r²SCAN+rVV10 predicts that the band of the torsion of OH bonded to Si (mixed with the wag of NH2 bonded to N and Ru; one mode per cell) at the reacting site after the step O-Ru(EtCp)* + N2H4 → O-Ru(NHNH2)* + EtCpH (earlier: Ru(EtCp)(dmpd) binds at O-H and loses dmpd as Hdmpd; dmpd = 2,4-dimethylpentadienyl) on hydroxylated (101) face of α-cristobalite SiO2 with 4.9 OH nm⁻² present as single silanols (simulation cell of 1.6 nm²) (remark: not checked against measurements; the product may have lower forms) has an IR intensity per cell with the field normal to the surface of 4.1 km/mol.